DFT results

compound; space group; case; functional; remark; result
Sc2Ge2Se7; C2/m; -; MACE-MPA-0 (machine-learned potential); without LO-TO splitting; highest zone-center phonon 207 cm-1
Cd2PbSSe2; Cm, No. 8; on the lattice of HgCd2SSe2; SCAN; -; electron effective mass 0.54 m_e